Simulation summary

r2SCAN+rVV10 gives monoclinic Be2H6Mg (C2/c) a magnetization M of 0.00 μB/atom.

DD-RSH-CAM predicts that diopside (calcium magnesium disilicate) has a theoretical minimum direct energy gap less the fundamental gap with the dielectric-dependent range-separated hybrid DD-RSH-CAM of 0.00 eV.

DFT (r2SCAN) predicts that the hexagonal GaNTi2 (10-10) surface (P63/mmc) has a workfunction of 3.88 eV.

DFT (r2SCAN) gives tetragonal GaMn2Zn (I4/mmm) a ΔHf of -0.16 eV per atom.